Computed values

We ran PBEsol ΔSCF on r2SCAN+rVV10 geometries on a C atom (in C6H14NSi; bonded to 2 H, N and C; one of 2 alike) of the adsorbed product of the step O-H* + SiMe3(NC4H8) → O-SiMe2(NC4H8)* + CH4 on amorphous SiO2 with 4.1 OH per nm² (coverage 0.69 per nm²) (remark: its lab check passed, but had no case like this; one small patch, and a learned potential made the glass; the surface is metastable, as it has a lower form; the product may have lower forms) and found that its C 1s XPS binding energy referred to the vacuum level of the surface before adsorption and calibrated to a single measured peak is 290.98 eV. When a C atom (bonded to 3 H and Si; one of 3 alike) of intact adsorbed SiHMe3 on Ru(0001)-(2×2) with 0.25 ML of O in hcp sites (coverage 0.99 per nm²) is calculated with RPBE ΔSCF on r2SCAN+rVV10 geometries (remark: its lab check passed, but had no case like this; at best metastable, as a reacted form is lower), the C 1s BE (vs. E_F, one-point calibration to experiment) is 284.22 eV. When a C atom (in C2F3O2; bonded to 3 F and C) of reacted CF3COOH (split into C2F3O2 (on Zr) and H (on O)) on (1̄11)-oriented monoclinic ZrO₂ after surface hydroxylation (4.5 × 10¹⁴ OH/cm² in bridging sites) (coverage 0.75 per nm²) is calculated with PBEsol ΔSCF on r2SCAN+rVV10 geometries (remark: its lab check passed, but had no case like this; other products may be lower; less sure, as electrons probably drifted into a level that the hole pulls down), the C 1s XPS binding energy referred to the vacuum level of the surface before adsorption and calibrated to a single measured peak is 297.23 eV. We ran HSE06 ΔSCF on r2SCAN+rVV10 geometries on a C atom (bonded to H, 2 C and Co; one of 5 alike) of intact adsorbed CoCp(CO)2 on a-Al₂O₃ (7.2 OH/nm²) (coverage 0.90 per nm²) (remark: its lab check passed, but had no case like this; one small patch, and a learned potential made the glass; the surface is metastable, as it has a lower form) and found that its C 1s XPS binding energy referred to the vacuum level of the surface before adsorption and calibrated to a single measured peak is 290.77 eV. When a C atom (bonded to 3 H and C; 1.9 Å above the adsorbate-free surface's top heavy atom; one of 2 alike) of intact adsorbed AlEt3 on bare monoclinic HfO2(-111) (coverage 0.76 per nm²) is calculated with HSE06 ΔSCF on r2SCAN+rVV10 geometries (remark: its lab check passed, but had no case like this), the C 1s XPS binding energy referred to the vacuum level of the surface before adsorption and calibrated to a single measured peak is 289.71 eV. We ran PBEsol ΔSCF on r2SCAN+rVV10 geometries on a C atom (in C2H5O; bonded to 2 H, O and C) of reacted Si(OEt)4 (split into C6H15O3Si (on Si) and C2H5O (on Si)) on clean Si(100)-p(2×2) surface with asymmetric dimers (coverage 0.85 per nm²) (remark: its lab check passed, but had no case like this; other products may be lower) and found that its C 1s XPS binding energy referred to the vacuum level of the surface before adsorption and calibrated to a single measured peak is 291.48 eV. We ran PBEsol ΔSCF on r2SCAN+rVV10 geometries on a C atom (in CHF2; bonded to H and 2 F, and to Si of the surface) of reacted CF2 (turned into CHF2 (with H from the slab, on Si)) on hydrogen-terminated 4H-SiC(0001) with a single Si–H bond on every outermost Si atom (coverage 1.02 per nm²) (remark: other products may be lower) and found that its C 1s XPS binding energy referred to the vacuum level of the surface before adsorption and calibrated to a single measured peak is 293.35 eV and its carbon 1s core-electron binding energy shift (ΔCEBE) from the same level in the substrate is 5.19 eV. When a C atom (bonded to 3 H and Al, and to Ru of the surface; one of 2 alike) of intact adsorbed AlMe3 on bare RuAl(110) (coverage 1.00 per nm²) is calculated with RPBE ΔSCF on r2SCAN+rVV10 geometries (remark: its lab check passed, but had no case like this), the C 1s BE (vs. E_F, one-point calibration to experiment) is 283.84 eV. When a C atom (in C5H2F5O2; bonded to 2 F and C) of reacted hexafluoroacetylacetone (enol) (split into C5H2F5O2 (on Ti) and F (on Ti)) on bare TiN(100) (coverage 0.86 per nm²) is calculated with PBEsol ΔSCF on r2SCAN+rVV10 geometries (remark: its lab check passed, but had no case like this; other products may be lower), the C 1s BE (vs. E_F, one-point calibration to experiment) is 288.64 eV. When a C atom (in C2H6In; bonded to 3 H and In) of reacted InMe3 (split into C2H6In (on Si and Ti) and CH3 (on Si)) on pristine C54 TiSi₂(001) (coverage 0.64 per nm²) is calculated with PBEsol ΔSCF on r2SCAN+rVV10 geometries (remark: its lab check passed, but had no case like this; the thin slab distorts; the surface is metastable, as it has a lower form; other products may be lower), the C 1s BE (vs. E_F, one-point calibration to experiment) is 284.18 eV. We ran PBEsol ΔSCF on r2SCAN+rVV10 geometries on a C atom (in C2H5; bonded to 3 H and C, and to W of the surface; one of 2 alike) of reacted AlEt3 (split into C2H5Al (on W) and 2 × C2H5 (on W)) on bare W(110) slab (coverage 0.88 per nm²) (remark: its lab check passed, but had no case like this; other products may be lower) and found that its C 1s BE (vs. E_F, one-point calibration to experiment) is 285.32 eV. When a C atom (bonded to 3 H and Al, and to Mo of the surface) of intact adsorbed AlMe2(OiPr) on bare Mo(110) slab (coverage 0.89 per nm²) is calculated with r2SCAN ΔSCF on r2SCAN+rVV10 geometries (remark: its lab check passed, but had no case like this; at best metastable, as a reacted form is lower), the C 1s BE (vs. E_F, one-point calibration to experiment) is 283.52 eV.